Computed values

thermal ALD of Ir on Ir(111) using IrCl(CO)₃ and HCHO, doses: 10 Pa for 2 s then 100 Pa for 10 s, with 5 s purges by a mean-field microkinetic model on optB88-vdW//rev-vdW-DF2 (worse than guessing on published processes) (remark: this model missed its lab check; the model has no sink for the precursor's carbon, so any that stays limits growth; self-limited growth) => net growth per cycle (GPC) of Ir at 200 °C 6.9 atoms/nm²